According to DD-PBE0 on HSE06 geometries, a Co$_{\mathrm{B}}$ center in boron nitride [F-43m, cubic] (charge +1, spin 1/2, about Cs symmetry, nucleus: B with 4 N at 1.55 to 1.56 Å, 2.65 Å from the atom with the most spin, mean of 2 alike) has an isotropic ¹¹B hyperfine coupling a of 6.41 MHz, an axial ¹¹B hyperfine coupling b (A∥ = a + 2b) of 1.34 MHz, a quadrupole coupling eQVzz/h of ¹¹B of 0.40 MHz and a net spin on the atom (in its Voronoi cell) of 0.007 electrons.